DFT results

[DFT (PBE)] ordered Hf0.5Zr1.5Au3In3 in I-42m, tetragonal, Sn_In (next to 4 Au, 2 Hf, 4 In and 2 Zr), 16.7% Sn: electronic DOS in a window of about ±0.4 eV centered on the Fermi energy = 0.578 states/eV per atom
[LDA (VWN)] ordered CdSe0.75S0.25 in Pm-3m, cubic: electronic DOS in a window of about ±0.4 eV centered on the Fermi energy = 0.180 states/eV per atom
[DFT (PBE)] MgCaLi4Si2 in R3m, rhombohedral, V_Li^× (next to 4 Li, 3 Mg and 3 Si), 32-atom cell: electronic DOS in a window of about ±0.4 eV centered on the Fermi energy = 0.207 states/eV per atom
[rev-vdW-DF2] SnTiS4 in P2/m, monoclinic: electronic DOS in a window of about ±0.4 eV centered on the Fermi energy = 0.232 states/eV per atom
[DFT (PBE)] InTiZrC in P-6m2, hexagonal: electronic DOS in a window of about ±0.4 eV centered on the Fermi energy = 0.359 states/eV per atom
[optB88-vdW] TaNb2P3 in P-6m2, neutral P vacancy (next to 3 Nb and 3 Ta), 24-atom cell: electronic DOS in a window of about ±0.4 eV centered on the Fermi energy = 0.428 states/eV per atom
[r²SCAN+rVV10] Mo2W2NbC5 in P3m1, trigonal: electronic DOS in a window of about ±0.4 eV centered on the Fermi energy = 0.298 states/eV per atom
[SCAN] NbHf2VC4 in Pmmm, orthorhombic, N_C (next to 4 Hf and 2 V), 25% N: electronic DOS in a window of about ±0.4 eV centered on the Fermi energy = 0.460 states/eV per atom
[r2SCAN meta-GGA] NbWSSe3 in P3m1: electronic DOS in a window of about ±0.4 eV centered on the Fermi energy = 0.395 states/eV per atom
[r2SCAN meta-GGA] NbTiO4 in P-421m, tetragonal, Ti_Nb^×, 24-atom cell (remark: doubtful): electronic DOS in a window of about ±0.4 eV centered on the Fermi energy = 0.350 states/eV per atom, spin polarization near EF = 65.68 %
[DFT (PBE)] SnMo2TaS8 in P-6m2, hexagonal: electronic DOS in a window of about ±0.4 eV centered on the Fermi energy = 0.226 states/eV per atom
[DFT-LDA] Pb2ZrTaO6 in P4/mmm, N substituting for O (next to 2 Ta), 8.33% N: electronic DOS in a window of about ±0.4 eV centered on the Fermi energy = 0.316 states/eV per atom
[r2SCAN meta-GGA] ordered Sn0.5Si3.5GeC3 in Pm, monoclinic: electronic DOS in a window of about ±0.4 eV centered on the Fermi energy = 0.113 states/eV per atom
[DFT (PBEsol)] HgCuBa2S4 in P4/mmm, tetragonal, As_S (5-fold site), 1 in 16 (remark: doubtful): electronic DOS in a window of about ±0.4 eV centered on the Fermi energy = 0.212 states/eV per atom
[DFT (PBE)] VTiO4 in Cmmm, orthorhombic, Nb_Ti, 1 in 4: electronic DOS in a window of about ±0.4 eV centered on the Fermi energy = 0.445 states/eV per atom, spin polarization near EF = 94.08 %, cell spin magnetic moment = 4.999 μ_B, highest spin moment of any atom = 1.163 μ_B
[r2SCAN meta-GGA] Pd4Y3 in R-3, rhombohedral, V_Pd^× (site 2 of 3), 28-atom cell: electronic DOS in a window of about ±0.4 eV centered on the Fermi energy = 0.535 states/eV per atom